Calculated properties

| Formula | Case | Theory | Remark | Result |
|---|---|---|---|---|
| amorphous oxide with a metal composition of In:Ga:Zn = 1:3:6 | Zn atom (bonded to 4 O; 3.69 Å from the defect) at interstitial H (charge -1; as a hydroxyl; nearest metals Zn at 2.4 Å, Zn at 2.5 Å, Ga at 2.8 Å, Ga at 2.9 Å and Zn at 2.9 Å) | HSE06 on r2SCAN geometries | such values missed their lab check; a learned potential made the glass; it may ionize in a larger cell; metals trap two of the electrons, and in HSE06 such forms are almost never as stable as charge +1; the sign means little, as η is near 1 | quadrupole coupling C_Q of ⁶⁷Zn 17.4 MHz |
| wurtzite ZnO (10-10) slab model (space group P63mc, 6 cation layers, no substrate) | 2×1 cell, with 2 HCl taken up on each face per 34 Å² cell | one-shot HSE06 on r2SCAN+rVV10 orbitals and geometries | not checked against measurements; sensitive to the arrangement of H; the k-mesh can miss a band edge | electron affinity (from the bulk band edge, mean of both faces) 6.10 eV |